First-principles data

| formula | symmetry | system | method | remark | result |
|---|---|---|---|---|---|
| pristine InP(110) | - | C atom (bonded to 3 H and N; one of 6 alike) of intact adsorbed HfCp(NMe2)3, coverage 0.68 × 10¹⁴ cm⁻² | HSE06 ΔSCF on r²SCAN+rVV10 geometries | not checked against measurements | ΔBE(C 1s) vs. C bonded to 3 H and 1 N in HfCp(NMe2)3(g) 0.35 eV |
| O vacancy near the interface of a SiO2 layer on the polar faces of Al0.25Ga0.75N | - | 1.4 Å into the amorphous SiO2 from interface 1, the metal face, (0001), of Al0.25Ga0.75N against SiO2, total charge +1, reaction: H in the O vacancy → the vacancy + H on a nearby anion | HISS | one path at one site in one model; the products have a lower arrangement; not checked against measurements | backward barrier 1.96 eV; reaction energy, ΔE 1.34 eV |
| β-gallium oxide | C2/m, monoclinic | pair made of Fe replacing Ga and Zn replacing Ga (FeGa–ZnGa), charge +2, spin 3, on the Ga site with 4 O at a mean 1.84 Å and the Ga site with 6 O at a mean 2.00 Å, about C1 symmetry, nucleus: O with 3 Ga at 1.86 to 2.02 Å, 6.53 Å from the atom with the most spin | r²SCAN on HSE06 geometries | the ground state is unsure | ¹⁷O quadrupole coupling constant 1.04 MHz; spin-up minus spin-down electron count in the atom's Voronoi cell 0.246 electrons |
| rutile GeO2 (P42/mnm) with Hf at 4.17% of the Ge positions and a dopant density of 1.5 × 10²¹ /cm³ | - | periodic neutral impurities, r2SCAN lattice of the undoped host, spin-orbit coupling neglected | LAK on r²SCAN geometries | the same calculation in HSE06 missed its lab check | theoretical energy gap change due to doping, between the band edges of host character 0.222 eV |
| a-GaZnO (Ga:Zn = 5:1) | - | Zn atom (bonded to 4 O and 1 H; to 5 O without the defect; 2.03 Å from the defect) at an O vacancy holding one H (charge +1; as H on metal; the missing O was bonded to 2 Ga and 1 Zn; nearest metals Ga at 1.7 Å, Zn at 2.0 Å, Ga at 2.5 Å, Ga at 2.8 Å and Ga at 3.2 Å) | HSE06 on r²SCAN geometries | such values missed their lab check; a learned potential made the glass | C_Q(⁶⁷Zn) 22.1 MHz |
| the reaction TaI5* → TaI4* + I* on Al-terminated Al3Ta(110) precovered with 7.2 CH3 per nm² | - | 1.4 nm² cell | rev-vdW-DF2 | this method missed its lab check on clean surfaces' barriers; the layer has a lower arrangement that the search missed; the layer rearranges into a higher form than its reference, and a lower one may exist; any barrier to entering the layer is left out; only an estimate, as no saddle converged | transition-state energy referenced to the vapour-phase reactant -0.36 eV |
| cubic scandium oxide | Ia-3, cubic | N replacing O (NO), net magnetization 1 μB (q = +4), 2 μB (q = +3), metastable geometry for q = +3 | HSE | it has rearranged away from the named sites; one charge is never the lowest (negative U); a lower electronic state was found; such values missed their lab check | FWHM at 0 K of the luminescence from electron capture by a centre of charge +4 0.54 eV; emission linewidth at 0 K for hole capture by the +3 charge state 0.57 eV |
| bare a-HfO2 | - | surface Hf atom (bonded to 5 O, and to O of the adsorbate; 1.9 Å below the adsorbate-free surface's top heavy atom) beside reacted EtOH (split into C2H5O (on Hf) and H (on O)), coverage 0.84 × 10¹⁴ cm⁻² | HSE06 ΔSCF on r²SCAN+rVV10 geometries | its lab check passed, but had no case like this; one small patch, and a learned potential made the glass; its calibration, in a metal, may not carry over; other products may be lower; less sure for a transition metal in a compound | Hf 4f7/2 core ionization energy (relative to the vacuum level of the surface with no adsorbate, calibrated using one experimental peak) 21.58 eV |